According to r²SCAN, a 2D sheet of Pb₅Ge₃Se₈ (remark: doubtful: it includes the strain energy of another functional's geometry) has a mixing energy relative to isostructural GeSe and PbSe sheets of 22.68 meV per atom.